compound, symmetry, case, theory, remark, substitution energy [eV]
Ag2SnTe3, "Cc, no. 9", "S-for-Te substitution (site 3 of 3), 1 out of 18", PET-OMat-S (machine-learned potential), -, -0.10
InSn3, "I4/mmm, no. 139", "Pb-for-In substitution, 1 out of 8", PBEsol, doubtful, -0.04
ordered Mg0.25Cd0.5Hg0.25Te, "Pm, no. 6", "S-for-Te substitution (next to 1 Cd, 2 Hg and 1 Mg), 1 out of 16", PET-MAD-S 1.6+D3(BJ) (machine-learned potential), -, -0.35
Cr3Si-type Nb3Pt, -, "Si-for-Pt substitution, 1 out of 8", PBEsol, -, -0.42
beta-WP2, -, "Co-for-W substitution, 1 out of 12", PBEsol, -, 1.29
InVO4-V, -, "Ti-for-In substitution, 1 out of 4", PBEsol, -, -3.94
Ga7P2Sb5, Cm, "Zn substituting for Ga (site 1 of 7), 1 in 21", r2SCAN, -, 0.52
fergusonite YNbO4, C2/c, "La substituting for Nb, 1 in 4", MACE-MPA-0+D3(BJ) (machine-learned potential), -, 2.55
anatase TiO2, -, "La-for-Ti substitution, 1 out of 10", PET-OMat-S (machine-learned potential), -, 1.99
Hf3Cu2Zn3, "P-62m, no. 189", "Ag-for-Cu substitution, 1 out of 6", r2SCAN, -, 0.85
Nb6RuIn, "Pm-3, no. 200", "Au-for-Ru substitution, 1 out of 4", r2SCAN, -, 0.48
Ba4La3YTe8, "R-3m, no. 166", "Sr-for-Ba substitution (site 1 of 2), 1 out of 8", r2SCAN, -, 0.42
CsAuH3, "I4/mmm, no. 139", "Sr-for-Cs substitution, 1 out of 6", PBEsol, -, 0.00
ordered Ga0.5Al0.5BAs2, "Amm2, no. 38", "Zn-for-Ga substitution, 1 out of 4", r2SCAN, -, 0.40
Hf2PdNiSi4, "Pm, no. 6", "Sb-for-Si substitution (site 4 of 4), 1 out of 16", vdW-DF-C09, doubtful: it includes the strain energy of another functional's geometry, 0.72
orthorhombic perovskite YGaO3, -, "S-for-O substitution (4-fold site), 1 out of 24", PBEsol, -, 4.39